First-principles data

RPBE run on unsaturated bond on a Si atom bonded to three other Si atoms, close to the interface of HfSiO4 on Si(001), 0.6 Å into the Si from interface 1, the upper (001) face of Si against HfSiO4, total charge 0, reaction: Si• + H2S → Si-SH + H (remark: one path at one site in one model; a route with other bond changes is lower; the released atom ends up bonded, not free; an end point may not be fully relaxed; more than one step, with one saddle converged; not checked against measurements) finished: transition-state energy, E_TS, with the bare neutral dangling bond and H2S in the gas phase as the energy zero = 1.84 eV